{"compound": "In2Zr2Se3S3", "space_group": "Pm", "method": "DFT-r2SCAN", "N(E) within ~0.2 eV of E_F [states/eV per atom]": 0.506}
{"compound": "tetragonal Sc₄CoAg₃", "space_group": "No. 123", "method": "DFT-PBEsol", "unit cell dimension a [Å]": 3.221, "lattice parameter c [Å]": 13.97, "ρ_calc [g/cm3]": 6.441, "mean nearest-neighbour distance [Å]": 2.843, "shortest Co–X distance (X in the first shell) [Å]": 2.718, "longest Co–X distance (X = first-shell neighbor) [Å]": 2.718}